Calculated properties

When Sc4Hf3O12 (space group P-1) is calculated with DFT (r2SCAN), the calculated density is 6.73 g/cm³, the energy relative to competing phases is 102 meV per atom and the energy of cohesion is 7.38 eV/atom.

We ran DFT (r2SCAN) on cubic Sc2PtIn intermetallic (space group Fm-3m, #225) and found that its calculated density is 8.38 g/cm³, its energy relative to competing phases is 124 meV per atom, its energy of cohesion is 4.88 eV/atom and its density of states at the Fermi level is 0.56 per eV per atom.

When cubic HfCoRuGa intermetallic (space group F-43m, #216) is calculated with DFT (r2SCAN), the calculated density is 11.89 g/cm³, the energy relative to competing phases is 18 meV per atom, the energy of cohesion is 5.60 eV/atom and the density of states at the Fermi level is 0.08 per eV per atom.

When hexagonal ScHf3Ti5 intermetallic (space group P-62m, #189) is calculated with DFT (r2SCAN), the calculated density is 7.70 g/cm³, the energy of cohesion is 5.16 eV/atom and the density of states at the Fermi level is 0.551 per eV per atom.

When SnZr2C (P63/mmc) is measured, the density is 7.16 g/cm³ (211 MAX phase, theoretical density from lattice parameters). When SnZr2C MAX phase (space group P63/mmc, #194) is calculated with DFT (r2SCAN), the calculated density is 7.19 g/cm³, the energy of cohesion is 6.44 eV/atom and the density of states at the Fermi level is 0.39 per eV per atom.

When BOF (space group Pca21) is calculated with DFT (r2SCAN), the calculated density is 2.65 g/cm³, the energy relative to competing phases is -16 meV per atom and the energy of cohesion is 6.06 eV/atom.

We ran DFT (r2SCAN) on tetragonal Ti7Rh10Ga3 intermetallic (space group P4/mmm, #123) and found that its calculated density is 9.13 g/cm³, its energy relative to competing phases is 12 meV per atom, its energy of cohesion is 5.67 eV/atom and its density of states at the Fermi level is 0.65 per eV per atom.

When orthorhombic TaNiBe intermetallic (space group Imma, #74) is calculated with DFT (r2SCAN), the calculated density is 11.49 g/cm³, the energy of cohesion is 5.75 eV/atom and the density of states at the Fermi level is 0.749 per eV per atom.

We ran r2SCAN+rVV10 on Na4W11Si18 (space group P4/nmm) and found that its calculated density is 8.17 g/cm³, its energy relative to competing phases is 67 meV per atom, its energy of cohesion is 5.77 eV/atom and its density of states at the Fermi level is 0.22 per eV per atom.

When monoclinic CuSi2P3 (space group Cc, #9) is calculated with DFT (r2SCAN), the calculated density is 3.30 g/cm³, the energy relative to competing phases is -99 meV per atom and the energy of cohesion is 4.18 eV/atom.

We ran DFT (r2SCAN) on Zr2Re3Os (space group R-3) and found that its calculated density is 14.98 g/cm³, its energy relative to competing phases is 20 meV per atom, its energy of cohesion is 7.44 eV/atom and its density of states at the Fermi level is 0.91 per eV per atom.

We ran r2SCAN+rVV10 on orthorhombic radium hafnium sulfide (RaHfS3) (space group Pnma, #62) and found that its calculated density is 6.62 g/cm³, its energy relative to competing phases is 28 meV per atom and its energy of cohesion is 5.63 eV/atom.

When ZrVN (space group P4/nmm) is calculated with DFT (r2SCAN), the calculated density is 6.78 g/cm³, the energy relative to competing phases is -54 meV per atom, the energy of cohesion is 6.41 eV/atom and the density of states at the Fermi level is 0.35 per eV per atom.

When monoclinic Gd3Si2O6Cl5 (space group C2/m, #12) is calculated with DFT (r2SCAN), the calculated density is 4.16 g/cm³, the energy relative to competing phases is 2 meV per atom and the energy of cohesion is 5.86 eV/atom.

When Sr3Nb7O14 (space group P-6) (no spin) is calculated with DFT (r2SCAN), the calculated density is 5.72 g/cm³, the energy of cohesion is 6.62 eV/atom and the density of states at the Fermi level is 0.114 per eV per atom.

When Mg31BeSe31S (space group Cm) is calculated with HSEsol, the calculated density is 3.30 g/cm³ and the energy relative to competing phases is 40 meV per atom.

We ran DFT (r2SCAN) on hexagonal titanium nitride (Ti3N) (space group P63/mmc, #194) and found that its calculated density is 4.81 g/cm³, its energy relative to competing phases is 70 meV per atom, its energy of cohesion is 5.73 eV/atom and its density of states at the Fermi level is 0.91 per eV per atom.

We ran DFT (r2SCAN) on rhombohedral calcium bismuth aluminum oxide (Ca3Bi2Al2O3) (space group R32, #155) and found that its calculated density is 4.81 g/cm³, its energy relative to competing phases is 19 meV per atom and its energy of cohesion is 4.82 eV/atom.

When orthorhombic Y3Al intermetallic (space group Cmcm, #63) is calculated with DFT (r2SCAN), the calculated density is 4.18 g/cm³, the energy relative to competing phases is 67 meV per atom, the energy of cohesion is 4.17 eV/atom and the density of states at the Fermi level is 0.73 per eV per atom.

We ran DFT (r2SCAN) on orthorhombic WCo2Ir intermetallic (space group Cmcm, #63) and found that its calculated density is 16.27 g/cm³, its energy relative to competing phases is 51 meV per atom, its energy of cohesion is 6.22 eV/atom and its density of states at the Fermi level is 0.48 per eV per atom.

We ran DFT (r2SCAN) on tetragonal Ru2Co2Y2CaSrSi4 (space group P4mm, #99) and found that its calculated density is 4.86 g/cm³, its energy relative to competing phases is 39 meV per atom, its energy of cohesion is 5.09 eV/atom and its density of states at the Fermi level is 0.58 per eV per atom.

When Zr3Be4Si2 (space group P-3m1) is calculated with DFT (r2SCAN), the calculated density is 4.76 g/cm³, the energy relative to competing phases is 46 meV per atom, the energy of cohesion is 5.20 eV/atom and the density of states at the Fermi level is 0.31 per eV per atom.

When MgNiIr5CdB2 (space group P2/m) is calculated with DFT (r2SCAN), the calculated density is 15.04 g/cm³, the energy relative to competing phases is 43 meV per atom, the energy of cohesion is 5.80 eV/atom and the density of states at the Fermi level is 0.43 per eV per atom.

When cubic Ba2LiIO6 (space group Fm-3m, #225) is calculated with DFT (r2SCAN), the calculated density is 6.08 g/cm³, the energy relative to competing phases is -43 meV per atom and the energy of cohesion is 4.42 eV/atom.